We ran DFT (r2SCAN) on Sc4NbZn5 (P4/mmm) and found that its calculated band gap is 0.00 eV.
We ran r2SCAN+rVV10 on C15H11NS (#36) and found that its mean electron effective mass is 2.70 m_e.
We ran DFT (r2SCAN) on La3AgAl (#12) and found that its electrons per atom (filled shells, Al 3p) is 2.1 and its band centre from the Fermi level (filled shells, Al 3p) is -1.59 eV.
We ran r2SCAN shifted to the HSE06 gap on Nd3TaO7 (#63) (remark: 4f levels left out) and found that its onset of direct absorption at 1 per μm is 5.33 eV, its calculated onset above band gap is 0.36 eV, its onset of direct absorption at 10 per μm is 5.69 eV, its direct absorption at 589 nm is 0.00 per μm and its efficiency of an ideal solar cell 0.5 μm thick by direct absorption is 0.0 %.
When C14H10Cl2N4 (#15) is calculated with r2SCAN+rVV10, the field gradient Vzz (Cl) is 35.3 ×10²¹ V/m², the field gradient's asymmetry (Cl) is 0.10, the quadrupole coupling size (Cl) is 69.7 MHz and the highest NQR line (Cl) is 34.9 MHz.
We ran DFT (r2SCAN) on La3Pd2Zn4 (#12) and found that its elastic constant (C44) is 14.8 GPa, its elastic constant (C55) is 18.3 GPa, its elastic constant (C66) is 14.5 GPa, its elastic constant (C15) is -11.0 GPa, its elastic constant (C25) is -11.2 GPa and its elastic constant (C35) is -11.3 GPa.
We ran DFT (r2SCAN) on Ti2WB6 (#191) (remark: metallic, and in good metals electrons carry most of the heat) and found that its bulk over shear modulus is 1.18, its longitudinal sound speed is 9.12 km/s, its transverse sound speed is 5.75 km/s, its mean sound speed is 6.33 km/s, its Debye temperature is 922 K and its minimum lattice thermal conductivity is 2.8 W/(m K).
We ran DFT (r2SCAN) on La6RuIrPt2 (#146) and found that its states at Fermi level with spin-orbit coupling is 0.68 per eV per atom and its cohesive energy with spin-orbit coupling is 5.32 eV/atom.